Calculated properties

orthorhombic Rh2FeH (space group Immm, no. 71) by r2SCAN => mean atomic volume 10.7 Å3/atom